Calculations on MnRb₂P₂S₆ [P2₁/c] with r2SCAN+rVV10 yield a high-frequency edge of the phonon DOS of 638 cm^-1, a maximum ωLO(Γ) of 636 cm^-1, an average phonon wavenumber of 224 cm^-1, a Debye temperature θD from the average phonon frequency of 429 K, a widest phononic band gap of 101 cm^-1 and a zero-point energy (ZPE) of 41.6 meV/atom.
Calculations on Ga₂InAg₃Se₆ [I-4] with r2SCAN+rVV10 yield a high-frequency edge of the phonon DOS of 260 cm^-1, a maximum ωLO(Γ) of 260 cm^-1, an average phonon wavenumber of 134 cm^-1, a Debye temperature θD from the average phonon frequency of 258 K, a widest phononic band gap of 9 cm^-1 and a zero-point energy (ZPE) of 25.0 meV/atom.
Calculations on Hg₂MgS₃ [Imm2] with r2SCAN+rVV10 yield a high-frequency edge of the phonon DOS of 376 cm^-1, a maximum ωLO(Γ) of 376 cm^-1, an average phonon wavenumber of 182 cm^-1, a Debye temperature θD from the average phonon frequency of 349 K, a widest phononic band gap of 35 cm^-1 and a zero-point energy (ZPE) of 33.8 meV/atom.
With r²SCAN, we obtain for Na2UTe2O10 [C2/m] a high-frequency edge of the phonon DOS of 910 cm^-1, a maximum ωLO(Γ) of 896 cm^-1, an average phonon wavenumber of 356 cm^-1, a Debye temperature θD from the average phonon frequency of 683 K, a widest phononic band gap of 9 cm^-1 and a zero-point energy (ZPE) of 66.2 meV/atom.
With r²SCAN, we obtain for LaCuO3 [Ama2] a high-frequency edge of the phonon DOS of 678 cm^-1, a maximum ωLO(Γ) of 678 cm^-1, an average phonon wavenumber of 330 cm^-1, a Debye temperature θD from the average phonon frequency of 632 K, a widest phononic band gap of 11 cm^-1 and a zero-point energy (ZPE) of 61.3 meV/atom.
Calculations on Ga2SbAs [I-42d] with r2SCAN+rVV10 yield a high-frequency edge of the phonon DOS of 270 cm^-1, a maximum ωLO(Γ) of 270 cm^-1, an average phonon wavenumber of 164 cm^-1, a Debye temperature θD from the average phonon frequency of 315 K, a widest phononic band gap of 8 cm^-1 and a zero-point energy (ZPE) of 30.5 meV/atom.
With r²SCAN, we obtain for BeCdO₂ [I-42d] a high-frequency edge of the phonon DOS of 858 cm^-1, a maximum ωLO(Γ) of 858 cm^-1, an average phonon wavenumber of 422 cm^-1, a Debye temperature θD from the average phonon frequency of 809 K, a widest phononic band gap of 0 cm^-1 and a zero-point energy (ZPE) of 78.4 meV/atom.
Calculations on tellurium [R-3] with r2SCAN+rVV10 yield a high-frequency edge of the phonon DOS of 160 cm^-1, an average phonon wavenumber of 87 cm^-1, a Debye temperature θD from the average phonon frequency of 168 K, a widest phononic band gap of 9 cm^-1, a zero-point energy (ZPE) of 16.3 meV/atom and a cv at 298 K of 0.192 J/(g K). Measurements on Te (P3121) find a Debye temperature of 153 K (low temperature limit).
Calculations on VNbP [Pnma] with r²SCAN yield a high-frequency edge of the phonon DOS of 448 cm^-1, an average phonon wavenumber of 260 cm^-1, a Debye temperature θD from the average phonon frequency of 498 K, a widest phononic band gap of 13 cm^-1, a zero-point energy (ZPE) of 48.3 meV/atom and a cv at 298 K of 0.371 J/(g K).
Calculations on Ba₅Sb₂O₂ [P4/mmm] with r2SCAN+rVV10 yield a high-frequency edge of the phonon DOS of 359 cm^-1, an average phonon wavenumber of 119 cm^-1, a Debye temperature θD from the average phonon frequency of 228 K, a widest phononic band gap of 20 cm^-1, a zero-point energy (ZPE) of 22.1 meV/atom and a cv at 298 K of 0.224 J/(g K).
With r2SCAN+rVV10, we obtain for GeSi2As3 [C2/m] a high-frequency edge of the phonon DOS of 508 cm^-1, an average phonon wavenumber of 230 cm^-1, a Debye temperature θD from the average phonon frequency of 441 K, a widest phononic band gap of 74 cm^-1, a zero-point energy (ZPE) of 42.8 meV/atom and a cv at 298 K of 0.374 J/(g K).
With r2SCAN+U, we obtain for monoclinic vanadium sesquioxide a high-frequency edge of the phonon DOS of 696 cm^-1, a maximum ωLO(Γ) of 696 cm^-1, an average phonon wavenumber of 389 cm^-1, a Debye temperature θD from the average phonon frequency of 746 K, a widest phononic band gap of 0 cm^-1 and a zero-point energy (ZPE) of 72.3 meV/atom. When V2O3 (R-3c) is measured, the Debye temperature is 580 K.
With r2SCAN+U+rVV10, we obtain for WOI₃ [P4₂/mnm] (remark: may be too low, without LO-TO splitting) a high-frequency edge of the phonon DOS of 829 cm^-1.
Calculations on PaCl4 [I41/amd] with r2SCAN+rVV10 yield a high-frequency edge of the phonon DOS of 325 cm^-1, an average phonon wavenumber of 157 cm^-1, a Debye temperature θD from the average phonon frequency of 301 K, a widest phononic band gap of 9 cm^-1, a zero-point energy (ZPE) of 29.1 meV/atom and a cv at 298 K of 0.315 J/(g K).
Calculations on Ti₅Te₄ [I4/m] with r²SCAN yield a high-frequency edge of the phonon DOS of 276 cm^-1.
Calculations on RuMn₂Si [F-43m] with r²SCAN yield a high-frequency edge of the phonon DOS of 326 cm^-1, an average phonon wavenumber of 214 cm^-1, a Debye temperature θD from the average phonon frequency of 411 K, a widest phononic band gap of 9 cm^-1, a zero-point energy (ZPE) of 39.9 meV/atom and a cv at 298 K of 0.379 J/(g K).
Calculations on NiCo₂V [R-3m] with r²SCAN yield a high-frequency edge of the phonon DOS of 321 cm^-1, an average phonon wavenumber of 222 cm^-1, a Debye temperature θD from the average phonon frequency of 425 K, a widest phononic band gap of 0 cm^-1, a zero-point energy (ZPE) of 41.2 meV/atom and a cv at 298 K of 0.397 J/(g K).
Calculations on Zr₂HfS₆ [C2/m] with r2SCAN+rVV10 yield a high-frequency edge of the phonon DOS of 348 cm^-1, a maximum ωLO(Γ) of 345 cm^-1, an average phonon wavenumber of 218 cm^-1, a Debye temperature θD from the average phonon frequency of 418 K, a widest phononic band gap of 0 cm^-1 and a zero-point energy (ZPE) of 40.5 meV/atom.
With r2SCAN+rVV10, we obtain for CuCa₂ [Pnma] a high-frequency edge of the phonon DOS of 195 cm^-1, an average phonon wavenumber of 129 cm^-1, a Debye temperature θD from the average phonon frequency of 247 K, a widest phononic band gap of 0 cm^-1, a zero-point energy (ZPE) of 23.9 meV/atom and a cv at 298 K of 0.503 J/(g K).
With r2SCAN+U, we obtain for CaNi(CO3)2 [R-3] a high-frequency edge of the phonon DOS of 1559 cm^-1, a maximum ωLO(Γ) of 1559 cm^-1, an average phonon wavenumber of 563 cm^-1, a Debye temperature θD from the average phonon frequency of 1079 K, a widest phononic band gap of 310 cm^-1 and a zero-point energy (ZPE) of 104.6 meV/atom.
Calculations on RbAs [P2₁2₁2₁] with r2SCAN+rVV10 yield a high-frequency edge of the phonon DOS of 213 cm^-1, a maximum ωLO(Γ) of 211 cm^-1, an average phonon wavenumber of 102 cm^-1, a Debye temperature θD from the average phonon frequency of 196 K, a widest phononic band gap of 37 cm^-1 and a zero-point energy (ZPE) of 19.0 meV/atom.
With r²SCAN, we obtain for TaInMg₂O₆ [R3] a high-frequency edge of the phonon DOS of 783 cm^-1, a maximum ωLO(Γ) of 781 cm^-1, an average phonon wavenumber of 372 cm^-1, a Debye temperature θD from the average phonon frequency of 713 K, a widest phononic band gap of 79 cm^-1 and a zero-point energy (ZPE) of 69.1 meV/atom.
Calculations on HfSrGeO₅ [C2/c] with r²SCAN yield a high-frequency edge of the phonon DOS of 872 cm^-1, an average phonon wavenumber of 352 cm^-1, a Debye temperature θD from the average phonon frequency of 676 K, a widest phononic band gap of 51 cm^-1, a zero-point energy (ZPE) of 65.5 meV/atom and a cv at 298 K of 0.365 J/(g K).
Calculations on VBF₅ [C2/c] with r2SCAN+U (remark: has imaginary modes) yield a high-frequency edge of the phonon DOS of 1151 cm^-1 and a maximum ωLO(Γ) of 1147 cm^-1.